Task: estimate the PBE0@PBE result for LuRbO2 (R-3m, #166).
Answer: calculated band gap 6.02 eV

Q: What does HSE06@PBE give for ordered Mg0.25Cd0.5Hg0.25Te (Pm, #6) (shear strain of +2.25% between the [010] and [100] directions)?
A: The calculated band gap is 1.36 eV.

Q: What does PBE0@PBE give for Zn2SO4 (P2/c, #13) ((001) in-plane biaxial strain of -1.5%)?
A: The calculated band gap is 4.34 eV.

Q: What does PBEsol0 give for MnCdSe2 (Cm, #8)?
A: The calculated band gap is 2.88 eV.